DFT results

We ran r²SCAN molecular dynamics on the recoil ejection of F from the surface of initially bare TiN(100), with N replaced by 3 F at 2.8 per nm² (F atom 2.13 Å below the topmost atom, with 4 F-Ti bonds to the surface, recoil along the outward surface normal, 0.71 nm² cell, 0 K) (remark: not checked against measurements) and found that its est. post-escape outward K.E. of F (recoil energy 8.945 eV) is 1.55 eV.